Computed values

An atomically thin sheet of ScSbSe2Te in R3m (1L) was studied in PBE (remark: doubtful), where its electron affinity χ equals 4.1 eV.

A neutral monovacancy in face-centered cubic Pt (27-atom host supercell) was studied in r2SCAN, where its density of electronic states g(E) within roughly 0.4 eV on either side of the Fermi level equals 1.337 states/eV per atom.

ordered AlP0.5As0.5 in Pmn21 was studied in PBE, where its V/N equals 22 Å3/atom.

Hg2SO4 in P2/c was studied in rev-vdW-DF2, where its m_e* equals 0.37 m₀.

a (11-20)-oriented ordered ZnS0.5Se0.5 surface in R3m (4.0 Å thick film) was studied in PBE, where its electron affinity χ equals 3.4 eV.

The (100) surface of CoAuGeSi in Pmn21 (5.4 Å film) was studied in PBEsol, where its ⟨d_NN⟩ equals 2.325 Å, its height difference between the highest and lowest nuclei in the film equals 3.924 Å and its shortest interatomic distance equals 2.213 Å.

Within PBEsol, a (110)-oriented zinc-blende TiC surface (10.0 Å thick film) is found to have an ionisation energy of 3.6 eV.

ordered Si0.5Sn0.25Ge0.25 in Pmm2 was studied in PET-OMat-S (machine-learned potential), where its G_H equals 39.44 GPa, its aggregate Young's modulus Y (VRH) equals 97.50 GPa and its formation energy referenced to the Pmma phases of SiGe and SiSn equals 13.36 meV per atom.

Within LDA, selenium-site arsenic in ordered Cd0.75Zn0.25Te0.5Se0.5 in Cmm2 (12.5% As-doped) is found to have an a-axis length of 8.596 Å, a unit-cell parameter b of 8.688 Å, a c-axis length of 6.103 Å, a ⟨d⟩ from the doped site to its 4 NNs of 2.511 Å and a ΔV/V (per-atom volumes) of -0.338 %.

Within PBE, a (11-20)-oriented Ga3P2As surface in P3m1 (3.9 Å thick film) is found to have an ionisation energy of 5.5 eV.

Within PBE, Ni2AuCuSn4 in P2/m is found to have a density of electronic states g(E) within roughly 0.4 eV on either side of the Fermi level of 0.426 states/eV per atom.

Within PBEsol, AuCuSb2 in P-3m1 is found to have a V/N of 21 Å3/atom.